DFT results

| Crystal | Symmetry | Case | Theory | Remark | Density of states within about 0.2 eV of the Fermi energy [states/eV per atom] |
|---|---|---|---|---|---|
| face-centered cubic ruthenium | - | (111) slab, d_slab = 6.5 Å | RPBE | - | 0.955 |
| ReWS4 | Cm | 2D slab, 2 layers thick | LDA+SOC | - | 0.444 |
| SnZrSe4 | P2/m | - | LDA | - | 0.262 |
| NiPdGe2 | P21/m | - | GGA-PBEsol | - | 0.319 |
| Re2SiGe | P21 | - | GGA-PBEsol | - | 0.711 |
| MoGeSi | I4mm | (100) slab, d_slab = 6.6 Å | GGA-PBEsol | - | 0.767 |
| 2H-niobium disulfide | - | 2D slab, 3 layers thick | PBE+D3(BJ) | - | 0.850 |
| NiAs-type vanadium phosphide | - | (10-10) slab, d_slab = 13.4 Å | rev-vdW-DF2 | - | 0.810 |
| Ge2C3 | R3m | - | r²SCAN | - | 0.122 |
| CrCS | Pmn21 | (100) slab, d_slab = 7.2 Å | r²SCAN | doubtful: the cell's symmetry or starting geometry may have kept it from a lower structure | 0.393 |
| PtTiSe3Te | Cm | - | rev-vdW-DF2 | - | 0.269 |
| GaTiSb | Fdd2 | (100) slab, d_slab = 6.6 Å | GGA-PBEsol | - | 0.909 |